| Crystal | System | Functional | Remark | Result |
|---|---|---|---|---|
| non-crystalline HfO$_{2}$ with 6.7 surface OH groups per square nanometer | reaction O-[C3H9Si]* + LaCp3 → O-La(C5H5)2* + [C3H9Si]C5H5 (LaCp3 = tris(cyclopentadienyl)lanthanum) at a full inhibitor layer of (dimethylamino)trimethylsilane (bound by SiMe3(NMe2) + H* → SiC3H9* + C2H7N; 2.5 per nm²), less one molecule per cell,, 10 Pa gas pressure, 1.19 nm² cell | transition-state theory on ωB97M-V//r²SCAN+rVV10 | not checked against measurements; a spectator ligand has slipped on or left its metal; one patch of a glass that a learned potential made; with estimated vibrations | log10(net TOF / s⁻¹) at 150 °C, without competing reactions -18.6; log10(net TOF / s⁻¹) at 250 °C, without competing reactions -13.9; log10(net TOF / s⁻¹) at 350 °C, without competing reactions -12.1 |
| clean TiN (100) facet | reaction Mo(cht)(CO)3 → Mo(cht)(CO)2* + CO* (and then CO leaves to the gas; Mo(cht)(CO)3 = tricarbonyl(cycloheptatriene)molybdenum) at a full inhibitor layer of ethanol (bound by EtOH → C2H5O* + ½ H2; 6.7 per nm²), less one molecule per cell,, 10 Pa gas pressure, 1.78 nm² cell | transition-state theory on optB88-vdW//r²SCAN+rVV10 | not checked against measurements; with estimated vibrations | −k$_{B}$ d ln k$_{des}$/d(1/T) of the gaseous product at 250 °C 0.72 eV; 250 °C desorption rate constant of the gaseous product, as log10(k/s⁻¹) 8.9 |
| W (110), bare | reaction Hf(NMe2)4 → Hf(NMe2)3* + NMe2* (Hf(NMe2)4 = tetrakis(dimethylamido)hafnium) at a full inhibitor layer of benzoic acid (bound by PhCOOH → C7H5O2* + ½ H2; 2.0 per nm²), 10 Pa gas pressure, 1.48 nm² cell | transition-state theory on rev-vdW-DF2//r²SCAN+rVV10 | not checked against measurements; the inhibitors move aside, over an unknown barrier; with estimated vibrations | log10(net TOF / s⁻¹) at 150 °C, without competing reactions -26.0; log10(net TOF / s⁻¹) at 250 °C, without competing reactions -22.4; log10(net TOF / s⁻¹) at 350 °C, without competing reactions -19.9 |
| Cu (111), bare | reaction Cu(hfac)2 → Cu(hfac)* + hfac* (Cu(hfac)2 = bis(hexafluoroacetylacetonato)copper) at a full inhibitor layer of aniline (bound by aniline → C6H6N* + ½ H2; 5.4 per nm²), less one molecule per cell,, slab cell with a surface area of 1.48 nm² | rev-vdW-DF2//r²SCAN+rVV10 | not checked against measurements; a lower path may exist; from a constrained structure, not a true saddle; other bonds change too | transition-state energy referenced to the reactants at infinite separation 4.53 eV; transition-state energy difference between the inhibited and uninhibited surfaces (inhibited − uninhibited, each at its best site) 5.86 eV |
| clean c-TaN(100), distorted | reaction HfCp2Cl2 → C10H9Cl2Hf* + H* (by C-H scission, with the H going to the surface's N; HfCp2Cl2 = dichlorobis(cyclopentadienyl)hafnium), slab cell with a surface area of 1.54 nm² | RPBE//r²SCAN+rVV10 | not checked against measurements; a structure isn't fully relaxed; its electronic state is in doubt; the ideal slab's distortion is peculiar to this cell | reaction energy from the separated reactants to the adsorbed products, with the surface annealed 0.22 eV |
| bare Ru(0001) | reaction Ru(acac)2(CO)2 → Ru(acac)2(CO)* + CO* (Ru(acac)2(CO)2 = bis(acetylacetonato)dicarbonylruthenium) at a full inhibitor layer of butanethiol (bound by BuSH → C4H9S* + ½ H2; 5.7 per nm²), less one molecule per cell,, 1.57 nm² cell, gas at 10 Pa | transition-state theory on optB88-vdW//r²SCAN+rVV10 | not checked against measurements; a higher saddle may lie on the way; a product has no bond to the surface, and might desorb; from a constrained structure, not a true saddle; other bonds change too; the inhibitors move aside, over an unknown barrier; the product can fall back, so it assumes a further step that takes 1 s; with estimated vibrations | log10(net TOF / s⁻¹) at 150 °C, without competing reactions -34.0; log10(net TOF / s⁻¹) at 250 °C, without competing reactions -30.5; log10(net TOF / s⁻¹) at 350 °C, without competing reactions -28.1 |
| SiOCH, modeled as methylated amorphous SiO$_{2}$ with 2.8 Si-CH$_{3}$ and 1.4 OH per nm² | Co(CO)3(NO) adsorbed on a full inhibitor layer of (dimethylamino)trimethylsilane (bound by SiMe3(NMe2) + H* → SiC3H9* + C2H7N; 0.7 per nm²), 10 Pa gas pressure, 1.45 nm² cell | transition-state theory on optB88-vdW//r²SCAN+rVV10 | not checked against measurements; one patch of a glass that a learned potential made; the slab may have a lower form; with estimated vibrations | lg θ$_{eq}$ for molecular adsorption at 250 °C, with no reactions considered -6.6 |
| Mo (110), bare | reaction Si(OH)(OtBu)3 → Si(OtBu)3* + OH* (Si(OH)(OtBu)3 = tris(tert-butoxy)(hydroxy)silane) at a full inhibitor layer of aniline (bound by aniline → C6H6N* + ½ H2; 2.6 per nm²), less one molecule per cell,, 10 Pa gas pressure, 1.54 nm² cell | transition-state theory on rev-vdW-DF2//r²SCAN+rVV10 | not checked against measurements; from a constrained structure, not a true saddle; the product can fall back, so it assumes a further step that takes 1 s; with estimated vibrations | log10(net TOF / s⁻¹) at 150 °C, without competing reactions -8.8; log10(net TOF / s⁻¹) at 250 °C, without competing reactions -8.7; log10(net TOF / s⁻¹) at 350 °C, without competing reactions -9.9 |
| β-Si3N4(0001) with 6.0 OH and 6.0 NH per nm², carrying the product of O-H* + Ru(EtCp)(dmpd) → O-Ru(EtCp)* + Hdmpd | reaction Ru(EtCp)* + H2 → RuH(EtCp)* + H* (with that H on an atom that held the fragment), 1.50 nm² cell | rev-vdW-DF2//r²SCAN+rVV10 | not checked against measurements; the reference surface relaxed to a lower form; the slab has a lower form | transition-state energy referenced to the reactants at infinite separation 0.76 eV; reaction energy to the adsorbed products, relative to the separated reactants 0.14 eV |
| Cu2O(100) with 5.6 bridging OH per nm² (a model of copper's native oxide), carrying the product of O-H* + Mo(NMe2)4 → O-Mo(NMe2)3* + HNMe2 | reaction Mo(NMe2)3* + H2 → MoH(NMe2)2* + HNMe2, 10 Pa gas pressure, 1.43 nm² cell | transition-state theory on HSE06-D3(BJ)//r²SCAN+rVV10 | not checked against measurements; a structure isn't fully relaxed | −k$_{B}$ d ln k$_{des}$/d(1/T) of the gaseous product at 250 °C 0.73 eV; 250 °C desorption rate constant of the gaseous product, as log10(k/s⁻¹) 10.8 |
| amorphous MoO$_{3}$, OH coverage 4.1 nm⁻² (native MoOx model) | reaction Ru(EtCp)2 → C14H17Ru* + H* (by C-H scission; Ru(EtCp)2 = bis(ethylcyclopentadienyl)ruthenium) at a full inhibitor layer of acetic acid (bound by AcOH + OH* → C2H3O2* + H2O; 4.1 per nm²), slab cell with a surface area of 1.46 nm² | optB88-vdW//r²SCAN+rVV10 | not checked against measurements; a structure isn't fully relaxed; its electronic state is in doubt; one patch of a glass that a learned potential made; other bonds change too; the reference layer relaxed to a lower form | activation energy E$_{a}$ referenced to the adsorbed state 0.83 eV |
| NiSi(010) (bare, space group Pnma, shortest axis b) | MoF6 adsorbed, slab cell with a surface area of 1.13 nm² | transition-state theory on r²SCAN+rVV10 | not checked against measurements; a lower, reacted state exists; the adsorbed molecule has a nearly broken bond; the slab has a lower form | activation energy for molecular desorption from the Arrhenius equation at 250 °C 3.45 eV; log10 of the frequency factor for molecular desorption in s⁻¹ at 250 °C 15.8; log10 of the rate constant for non-dissociative desorption in s⁻¹ at 150 °C -25.3; log10 of the rate constant for non-dissociative desorption in s⁻¹ at 250 °C -17.4; log10 of the rate constant for non-dissociative desorption in s⁻¹ at 350 °C -12.1; log10 of the rate constant for non-dissociative desorption in s⁻¹ at 450 °C -8.3 |
| Co(0001) with 1 ML of H in fcc hollow sites | reaction MoCl5 → MoCl4* + Cl*, slab cell with a surface area of 0.84 nm² | RPBE//r²SCAN+rVV10 | not checked against measurements; a product has no bond to the surface, and might desorb | reaction energy to the adsorbed products, relative to the separated reactants 0.98 eV |
| hydroxylated rutile SnO$_{2}$ (110) slab with 4.7 terminal OH/nm² and 4.7 bridging OH/nm² | tricarbonyl(trimethylenemethane)ruthenium adsorbed, slab cell with a surface area of 1.29 nm² | r²SCAN+rVV10 | sensitive to the slab's thickness | change in surface dipole moment per simulation cell upon adsorption (positive when its positive end faces outward) -0.02 e Å; ZPE correction to the adsorption energy 0.02 eV; harmonic-limit adsorption entropy at 250 °C, 1 bar -171 J/(mol K) |